DFT results

## gas-phase dissociation GeMe3(O2CH)⁻ (in loosely held pieces) → GeMe2(O2CH)⁻ (rearranged) + CH3
ωB97M-V//ωB97X-D3(BJ) results
remark: not checked against measurements; the ion is at best metastable
ΔE_diss(0 K): 0.78 eV

## gaseous ZnMe(CH2tBu)⁺, doublet, cation of: methyl(neopentyl)zinc
ωB97X-D3(BJ) results
charge on the Zn atom from Hirshfeld population analysis (HPA): 0.59 e
methyl ligand charge (Hirshfeld): 0.00 e
Hirshfeld charge on the neopentyl ligand: 0.41 e
Hirshfeld spin population ρ_spin(Zn): 0.11
Hirshfeld spin population on CH₃: 0.19
Hirshfeld spin population on the neopentyl ligand: 0.70

## nickel monosilicide [Pnma], freestanding 0.77 nm (100) film, 12 atomic layers, Si termination top and bottom, bulk-truncated d12(Si–Ni) = 0.87 Å, ordered H adatoms (5.4 nm⁻²) on the top face only, 300 K, I ∥ [010]
r2SCAN meta-GGA results
remark: not checked against measurements
ballistic conductance per unit width at E − EF = -0.2 eV: 6.53 G₀/nm
ballistic conductance per unit width at E − EF = -0.1 eV: 6.39 G₀/nm
ballistic conductance per unit width at E − EF = +0.1 eV: 5.26 G₀/nm
ballistic conductance per unit width at E − EF = +0.2 eV: 4.00 G₀/nm

## corundum-type gallia, C incorporated on the O sublattice
r2SCAN with HSE06 band edges results
remark: the host's gap may be too narrow
(2+/0) CTL above the VBM: 2.74 eV
(2+/0) CTL below the CBM: 1.90 eV
(0/-) CTL above the VBM: 2.82 eV
(0/-) CTL below the CBM: 1.82 eV
(-/2-) CTL above the VBM: 3.99 eV
(-/2-) CTL below the CBM: 0.65 eV

## gas-phase reaction Cu2(iPr-amd)2 → 2 Cu(iPr-amd), iPr-amd: N,N'-diisopropylacetamidinate
PBE0-D3(BJ) results
remark: not checked against measurements
ΔH_diss at 298 K: 409.5 kJ mol⁻¹
entropy of reaction at 298 K and 1 bar: 244 J/(mol K)

## strontium aluminum hydride SrAl2H2 [P-3m1], geometry optimized at the r²SCAN level
PBEsol + Boltzmann transport with a constant mean free path results
remark: the same calculation in r2SCAN missed its lab check; the mean Hall coefficient's sign depends on the scattering that is assumed
295 K ordinary Hall coeff. (low field, B along a, − for electrons, + for holes): -53.0 ×10⁻¹⁰ m³/C
295 K low-field ordinary Hall coefficient (B along c, electrons negative, holes positive): 17.3 ×10⁻¹⁰ m³/C
ordinary Hall coefficient R0 in the weak-field limit at 295 K, averaged over directions (negative for electron-like carriers): -29.6 ×10⁻¹⁰ m³/C

## gas-phase reaction Al(N(CH3)2)2(iPr-amd) → AlH(N(CH3)2)(iPr-amd) + CH3NCH2, iPr-amd: N,N'-diisopropylacetamidinate
optB88-vdW//PBE0-D3(BJ) results
remark: the same calculation in ωB97M-V missed its lab check on main-group barriers
ΔH‡_298 (single step): 195.1 kJ mol⁻¹

## surface reaction CH3CH2CH2CH(a) → CH3CH2CH2C(a) + H(a) on the Si termination of HfSi(210) (unit cell axes b < c < a)
rev-vdW-DF2 results
length of the breaking C-H bond in the transition state: 1.77 Å
abs(ν_imag) at the TS, rigid slab: 1096 cm⁻¹
transition-state net Bader charge of the adsorbate: -1.59 e
zero-point energy contribution to the forward activation barrier: -0.16 eV

## a-In-Ga-O (cation ratio In:Ga = 1:2), In atom (with a share of the trapped electrons; neighbours O at 2.13, 2.24 and 2.28 Å; nearest metal In at 2.94 Å; 1.91 Å from the defect) at an O vacancy (charge 0; the missing O was bonded to 4 In; nearest metals In at 1.9 Å, In at 2.1 Å, In at 2.2 Å, Ga at 3.3 Å and In at 3.6 Å)
r2SCAN meta-GGA results
remark: such values missed their lab check, which had only other elements; a learned potential made the glass
¹¹⁵In C_Q: -258 MHz
electric field gradient asymmetry parameter: 0.66

## 2×1-reconstructed clean Si(001), reaction SiHCl3(g) → SiCl3* + H* (dissociative adsorption) at the two atoms of one dimer (bare Si and bare Si), surface supercell of 2.36 nm²
HSE06-D3(BJ)//r2SCAN+rVV10 results
remark: r2SCAN+rVV10 missed its lab check on barriers
activation barrier relative to the adsorbed state: 0.30 eV
apparent barrier referenced to separated reactants: -0.24 eV
reverse activation energy: 2.41 eV
overall barrier height, largest energy difference between any state and a later, higher one: 0.30 eV

## clean Si(001)-2×1, reaction As (second layer) + Si (top layer) → As (top layer) + Si (second layer) (direct exchange between the top two layers; the two bonded atoms swap places directly, with no adatom or vacancy to help), 2.36 nm² cell
rev-vdW-DF2//r2SCAN+rVV10 results
remark: not checked against measurements; a bare dimer is flat rather than buckled in some state
reaction energy: -0.83 eV

## low-density amorphous InGaZnO4 (4.75 g/cm³), O atom (neighbours Ga at 1.91 Å (which has 4 O), Zn at 2.07 Å (4 O), Zn at 2.09 Å (4 O), Zn at 2.12 Å (4 O)), non-defective cell, melt-quench realization 1, spectrum broadened by 1 eV, photon energies calibrated using the experimental ZnO peak
LAK with a full core hole on r2SCAN geometries results
remark: not checked against measurements; a learned potential made the glass
X-ray absorption cross-section σ at O K-edge peak 1 of 2: 1.22 Mb
cross section at the 2nd of 2 maxima in the O K-edge NEXAFS: 0.72 Mb

## monoclinic HfO2(-111) hydroxylated to 2.3 bridged and 2.3 terminal OH groups/nm², Hf atom (bonded to 4 Cl, and to 2 O of the surface) of intact adsorbed HfCl4, at a coverage of 0.76/nm²
PBEsol ΔSCF on r2SCAN+rVV10 geometries results
remark: its lab check passed, but had no case like this; partly dissociated, with a bond stretched by over 18%; at best metastable, as a reacted form is lower; a bond of the surface opens; less sure for a transition metal in a compound
Hf 4f7/2 binding energy shift relative to the substrate peak: 0.62 eV

## low quartz (silicon dioxide), N interstitial, charge -2, spin 1/2, about C1 symmetry, nucleus: O with 2 Si at 1.71 to 1.76 Å, part of the defect, 2.14 Å from the atom with the most spin
PBEsol on HSE06 geometries results
remark: this charge is never the stable one
isotropic ¹⁷O hyperfine constant A_iso: -14.5 MHz
electron–nuclear dipolar coupling constant T for ¹⁷O (A∥ = A_iso + 2T): -47.8 MHz
¹⁷O nuclear quadrupole coupling e²Qq/h: 4.39 MHz
N↑ − N↓ in the atom's Voronoi cell: 0.286 electrons

## the reaction SiF* + H* → HF* + Si* on Si-terminated NiSi2(111)
harmonic transition-state theory on rev-vdW-DF2 results
remark: this method missed its lab check on barriers
log₁₀(k1/s⁻¹), forward step, per site with θ = 1 for each adsorbed reactant, T = 200 °C: -4.9
log₁₀(k1/s⁻¹), forward step, per site with θ = 1 for each adsorbed reactant, T = 300 °C: -1.8
log₁₀(k1/s⁻¹), forward step, per site with θ = 1 for each adsorbed reactant, T = 400 °C: 0.4
log10 kb (s⁻¹ per site, unit coverages) at 300 °C: 5.9

## unimolecular decomposition of GeCl2(OH2)(g) to GeCl(OH2)(g) and Cl(g)
ωB97M-V//ωB97X-D3(BJ) results
remark: not checked against measurements
bond dissociation energy at 0 K: 4.20 eV